Calculated properties

When gaseous TaOCl3 (name: trichlorooxotantalum) is calculated with binary-encounter-Bethe (BEB) theory on G0W0 levels//ωB97X-D3(BJ) (remark: not checked against measurements), the 200 eV total electron ionisation (EI) cross-section is 11.7 Å², the 500 eV total electron ionisation (EI) cross-section is 6.90 Å² and the 1000 eV total electron ionisation (EI) cross-section is 4.18 Å².
When gaseous BCl(OH)2 (name: chlorodihydroxyborane) is calculated with binary-encounter-Bethe (BEB) theory on G0W0 levels//ωB97X-D3(BJ) (remark: not checked against measurements), the 200 eV total electron ionisation (EI) cross-section is 7.00 Å², the 500 eV total electron ionisation (EI) cross-section is 4.24 Å² and the 1000 eV total electron ionisation (EI) cross-section is 2.61 Å².
When gaseous InFCl2 (name: dichlorofluoroindium) is calculated with binary-encounter-Bethe (BEB) theory on G0W0 levels//ωB97X-D3(BJ) (remark: not checked against measurements), the 200 eV total electron ionisation (EI) cross-section is 9.27 Å², the 500 eV total electron ionisation (EI) cross-section is 5.73 Å² and the 1000 eV total electron ionisation (EI) cross-section is 3.56 Å².
When gaseous Be(OH)2 (name: dihydroxoberyllium) is calculated with binary-encounter-Bethe (BEB) theory on G0W0 levels//ωB97X-D3(BJ) (remark: not checked against measurements), the 200 eV total electron ionisation (EI) cross-section is 4.77 Å², the 500 eV total electron ionisation (EI) cross-section is 2.95 Å² and the 1000 eV total electron ionisation (EI) cross-section is 1.83 Å².